## Ba4TiSn3O12 (space group Im-3m)
DFT-PBEsol results
remark: doubtful: it includes the strain energy of another functional's geometry
formation energy: -2.51 eV/atom